Simulation summary

crystal & space group & system & method & remark & result \\
\hline
bare Rh(111) & - & F atom (bonded to C; F-C 1.35 Å; one of 4 alike) of intact adsorbed hexafluorobutadiene, coverage 1.01 per nm² & RPBE ΔSCF on r²SCAN+rVV10 geometries & not checked against measurements & F 1s XPS chemical shift from F in the 1.31 Å F–C bond of gas-phase C$_4$F$_6$ (work function of the adsorbate-free surface added) -4.20 eV \\
AlMe2Cl adsorbed on GaN(10-10), with one F on each top Ga and one H on each top N & - & molecularly adsorbed at 1.01 per nm² & r²SCAN+rVV10 & at best metastable, as a reacted form is lower in r2SCAN+rVV10 & sum of the net atomic Bader charges over the adsorbate 0.09 e; ΔE$_{vac}$ on adsorption 0.15 eV \\
romarchite (SnO) & - & nitrogen at the oxygen position (NO), charge -1, atom: O with 4 Sn at 2.17 to 2.28 Å and 1 N at 2.77 Å, 2.8 Å from the defect & PBEsol ΔSCF on r²SCAN geometries & such values missed their lab check & O 1s core-level binding energy shift from the defect-free crystal -0.29 eV \\
bare Ir(111) & - & C atom (bonded to H and 2 C, and to Ir of the surface) of intact adsorbed hexafluoroacetylacetone (enol), coverage 0.98 per nm² & r²SCAN on r²SCAN+rVV10 geometries & - & initial-state Bader charge of C (no core hole) -0.06 e; final-state Bader charge of C, including the core-hole charge -1.11 e; increase in the adsorbate's Bader electron population with the core hole (an overestimate of the charge transfer) 0.86 \\
isolated neutral Se–Bi atom pair & - & lowest-lying state found, taken as positive with the positive pole at Bi & scalar-relativistic r²SCAN & - & dipole moment at a separation of 1.4 Å -0.68 D; dipole moment at a separation of 1.5 Å -0.53 D; dipole moment at a separation of 1.6 Å -0.31 D; dipole moment at a separation of 1.8 Å 0.32 D; dipole moment at a separation of 2 Å 1.07 D; dipole moment at a separation of 2.2 Å 1.82 D \\
Σ19 (331)[1-10] symmetric tilt grain boundary in CsCl-type IrAl & - & - & r²SCAN + Landauer transport & this method missed its lab check on pure metals' clean boundaries; may not be converged & specific resistance 8.20 fΩ m²; average electron reflection coefficient 71.8 %; ballistic Landauer conductance per unit area 0.08747 ×10¹⁵ S/m² \\
the gas-phase reaction Pb(OMe)4 → PbH(OMe)3 + HCHO & - & - & transition-state theory on PBE0-D3(BJ) & not checked against measurements & log10(k∞/s⁻¹) at 200 °C -6.7; log10(k∞/s⁻¹) at 300 °C -3.2; log10(k∞/s⁻¹) at 400 °C -0.7 \\
the reaction W(CH3)* + H* → W* + CH4* on Si-terminated tetragonal WSi2(112) & - & - & optB88-vdW//rev-vdW-DF2 & the same calculation in rev-vdW-DF2 missed its lab check; probably too high; only an estimate, as no saddle converged & barrier height from the separately adsorbed reactants 1.27 eV \\
α-cristobalite SiO2(101) with 4.9 single silanols per nm² & - & reaction O-H* + Hf(MeCp)2Me(OMe) → O-Hf(MeCp)Me(OMe)* + MeCpH (first ligand exchange), 1.63 nm² cell & transition-state theory on ωB97M-V//r²SCAN+rVV10 & r2SCAN+rVV10 missed its lab check on barriers & log10 of the surface reaction rate constant in s⁻¹, starting from the adsorbed state, at 100 °C -4.2; log10 of the surface reaction rate constant in s⁻¹, starting from the adsorbed state, at 200 °C -0.6; log10 of the surface reaction rate constant in s⁻¹, starting from the adsorbed state, at 300 °C 1.7; log10 of the surface reaction rate constant in s⁻¹, starting from the adsorbed state, at 400 °C 3.3 \\
amorphous In-Ga-Zn oxide (In:Ga:Zn = 2:1:2) & - & O atom (neighbours Ga at 1.80 Å (which has 4 O), In at 2.11 Å (5 O), In at 2.17 Å (5 O); 1.6 Å from the defect) at an O vacancy (charge +2; the missing O was bonded to 2 In, 1 Ga and 1 Zn; nearest metals Zn at 2.0 Å, Ga at 2.4 Å, In at 2.4 Å, In at 2.4 Å and Zn at 3.2 Å) & r²SCAN with a full core hole & such values missed their lab check; a learned potential made the glass; includes a lasting rearrangement of the glass & O K-edge absorption onset shift relative to the same atom without the defect 0.15 eV; defect-induced shift of the same atom's O K-edge absorption centroid 0.04 eV \\
reaction Al(CH3CH(CH2)CH3)2* + Co(tmeda)Cl2* → Al(CH3CH(CH2)CH3)2Cl* + Co(tmeda)Cl* on Al/Co-terminated CoAl(110) & - & tmeda: tetramethylethylenediamine & r²SCAN+rVV10//rev-vdW-DF2 & the same calculation in rev-vdW-DF2 missed its lab check; the energy of spin polarization is rev-vdW-DF2's; close to its periodic image, so may depend on the cell's size; no saddle, as the path falls straight to the products; the slab's lower magnetic state isn't used; the top lies below the separated reactants or products & peak energy of the proposed reaction pathway with respect to the separately adsorbed reactants -0.47 eV \\
Si2N2O & Cmc21 & N on O's site next to interstitial H, charge -1, spin 1/2, about Cs symmetry, nucleus: H with 1 N at 1.03 Å, part of the defect, 2.42 Å from the atom with the most spin & PBEsol on HSE06 geometries & this charge is never the stable one & isotropic hyperfine constant a of the ¹H nucleus 132 MHz; ¹H anisotropic hyperfine constant b (A∥ = a + 2b) 1.61 MHz; Voronoi atomic spin population ρ 0.088 electrons \\
isolated neutral Na–Re atom pair & - & lowest-energy state found, ratio of the interatomic potential to the unscreened nuclear repulsion & scalar-relativistic r²SCAN & not checked against measurements & screening function φ(0.25 Å) 0.166; screening function φ(0.3 Å) 0.127; screening function φ(0.35 Å) 0.0983; screening function φ(0.4 Å) 0.0780; screening function φ(0.45 Å) 0.0628; screening function φ(0.5 Å) 0.0507 \\
the reaction CH3O* → HCHO* + H* on Ru(0001) & - & - & rev-vdW-DF2 & not checked against measurements & reaction energy relative to isolated adsorbed species, without coadsorbate interactions -0.02 eV \\
amorphous InGaZnO$_4$ & - & In atom (neighbours O at 2.16, 2.17, 2.19, 2.20, 2.29 and 2.33 Å; nearest metal Zn at 3.04 Å; 5.35 Å from the defect) at an O vacancy (charge +1; the missing O was bonded to 2 In and 1 Zn; nearest metals In at 1.9 Å, In at 1.9 Å, Zn at 2.9 Å, Zn at 3.4 Å and Ga at 3.6 Å) & HSE06 on r²SCAN geometries & not checked against measurements; a learned potential made the glass; this method's Ga and In couplings were 30 to 70% too small in two measured radicals; the isotropic part lacks core polarization; this form is never the stable one in HSE06 & isotropic part of the ¹¹⁵In hyperfine tensor 14.2 MHz; smallest-magnitude eigenvalue of the In-115 hyperfine matrix 13.3 MHz; middle eigenvalue of the In-115 hyperfine matrix (ordered by magnitude) 13.3 MHz; ¹¹⁵In hyperfine coupling tensor principal component (largest in magnitude) 16.0 MHz \\
amorphous In-Ga-Zn oxide (In:Ga:Zn = 4:1:1) & - & O vacancy holding one H (charge 0; as H on metal; the missing O was bonded to 3 In and 1 Ga; nearest metals In at 1.8 Å, In at 1.9 Å, In at 2.5 Å, In at 3.3 Å and In at 3.4 Å) & HSE06 on r²SCAN geometries & not checked against measurements; a learned potential made the glass; it may ionize in a larger cell; this form is never the stable one in HSE06 & root-mean-square width of the entire electron spin resonance spectrum arising from indium, gallium and hydrogen hyperfine interactions 258.3 mT; standard deviation of the full EPR spectrum due to In, Ga and H hyperfine splittings excluding the largest-contributing nucleus 176.1 mT; fractional spin participation ratio in a supercell of approximately 170 atoms 0.049 \\
layered hexagonal (held flat) GaN with Mg on 4.17% of the cation sites and O on 4.17% of the anion sites & - & stress-free, one quasi-random Ga46Mg2N46O2 cell & r²SCAN & not checked against measurements & ΔE relative to wurtzite 451.5 meV per formula unit \\
loss of one O atom from adsorbed MoOI$_3$ to the surface, forming MoI$_3$* and O*, on Si-terminated Mo$_3$Si(110) & - & - & RPBE//rev-vdW-DF2 & this method puts whole depositions too far uphill & reaction energy relative to isolated adsorbed species, without coadsorbate interactions -0.32 eV \\
bare α-Al2O3(0001) & - & ordered monolayer of the thiol C12H10S (R-SH → RS* + H*, R = biphenyl-4-yl, H* on a surface anion), 3.41 molecules per nm², 2 per cell & rev-vdW-DF2 & this kind of calculation missed its lab check; such tilts were far too large & average chain tilt angle with respect to the surface normal 49 ° \\
Si & #227 & [100] tensile test at a constant confining pressure of 8 GPa, other stresses relaxed, stress and strain measured from the hydrostatically compressed state & r²SCAN & past the first instability in r2SCAN; on a coarse k-mesh that may miss the band edges & energy gap E$_g$ at the strain of maximum r2SCAN stress 0.00 eV \\
non-crystalline Ga-Zn oxide of metal composition Ga:Zn = 5:1 & - & O atom (bonded to 2 Ga and 1 Zn; to 3 Ga and 1 Zn without the defect; 1.90 Å from the defect) at an O vacancy (charge 0; the missing O was bonded to 3 Ga; nearest metals Ga at 1.5 Å, Ga at 1.6 Å, Ga at 2.2 Å, Ga at 3.4 Å and Ga at 3.7 Å) & r²SCAN & such values missed their lab check; a learned potential made the glass & oxygen-17 quadrupolar coupling C_Q 5.30 MHz; quadrupole asymmetry parameter η 0.32 \\
a-Nb$_2$O$_5$ & - & one H2 molecule, most favorable site in one cell, center to nearest glass atom 2.59 Å before insertion, shortest contact after insertion 2.38 Å for H–O, no thermal motion & r²SCAN+rVV10 & a learned potential made the glass & q$_{Bader}$(molecule) 0.00 e; separation of the bonded atoms in the molecule 0.746 Å; largest shift in position of a host atom 0.07 Å; glass deformation energy E$_{def}$ 0.02 eV \\
Si$_2$H$_6$ adsorbed on the Ni/Si-terminated (111) surface of NiSi at an acetylacetonate precoverage of 1.9 nm⁻² & - & 1.54 nm² cell, acac: acetylacetonate & optB88-vdW//rev-vdW-DF2 & the same calculation in rev-vdW-DF2 missed its lab check on clean surfaces; an adsorbed state may be short-lived; the clean surface's cell may differ in width; it binds differently on the clean surface & adsorption energy penalty vs. the clean surface (positive = weaker binding) -0.28 eV \\
Mo/Co(0001) (single Mo adatom, 0.25 ML N) & - & - & RPBE & the added element's arrangement is assumed & nearest-neighbour distance to N at the saddle point for the most facile hop 1.81 Å; adatom z coordinate at the saddle point of the easiest hop, with the clean surface's topmost atom at z = 0 0.86 Å; net atomic charge from Bader analysis at the saddle of the easiest hop 1.28 e; Hirshfeld spin moment (absolute value) of the diffusing adatom at the top of the lowest hopping barrier 0.03 μ_B \\
gas-phase reaction GaMe2(OiPr) + H2O → GaMe(OH)(OiPr) + CH4 & - & - & ωB97M-V//PBE0-D3(BJ) & not checked against measurements & reaction enthalpy at 298 K -69.2 kJ mol⁻¹; free energy change ΔG for the reaction at 298 K, 1 bar -64 kJ mol⁻¹; free energy change ΔG for the reaction at 500 K, 1 bar -61 kJ mol⁻¹; free energy change ΔG for the reaction at 700 K, 1 bar -58 kJ mol⁻¹ \\
gaseous GaMe2(NMe2) & - & name: (dimethylamido)dimethylgallium & CCSD(T)//ωB97X-D3(BJ) & - & vertical ionization energy 8.00 eV \\
NH$_2$ neutral loss (SiF(NH$_2$)⁻ → SiF⁻, gas phase) & - & - & ωB97M-V//ωB97X-D3(BJ) & not checked against measurements; the ion is at best metastable & E$_{diss}$ at 0 K 3.55 eV \\
AlSb (aluminum antimonide) & - & hafnium at the aluminum position (HfAl) & r²SCAN+rVV10 & - & hafnium Bader net charge at a total defect charge of +1 1.62 e; hafnium Bader net charge at a total defect charge of -1 1.21 e \\
otherwise clean Si(001)-2×1, with its top layer of Ge & - & reaction BH* → B* + H* (decomposition of an adsorbed fragment; the group's H moves to a surface Ge atom that is two bonds from its site) bridging the two atoms of one dimer (Ge and Ge), 2.36 nm² cell & RPBE//r²SCAN+rVV10 & not checked against measurements; other bonds change too & reaction energy (negative = exothermic) 0.05 eV \\
Σ83 (735)[11-2] symmetric tilt grain boundary in bcc Mo & - & - & r²SCAN & - & radius of the largest interstitial hole, to the nearest nucleus 2.18 Å \\
BCl$_3$ on the bare Ta-terminated θ-TaN(0001) surface & - & molecularly adsorbed at 1.12 per nm² & rev-vdW-DF2 & the surface is metastable, as it has a lower form; at best metastable, as a reacted form is lower in r2SCAN+rVV10 & shortest interfacial Cl-Ta bond, adsorbate Cl to substrate Ta 2.55 Å \\
Ti-doped polar orthorhombic HfO$_2$ (Pca2₁) with Ti on 6.25% of cation sites & - & coherent with the (111) plane of the polar phase at -3% biaxial strain, in its own most stable orientation, one SQS supercell (Hf$_{30}$Ti$_2$O$_{64}$) & r²SCAN+rVV10 & not checked against measurements & total energy relative to the ferroelectric orthorhombic (Pca2_1) film -1.0 meV per formula unit \\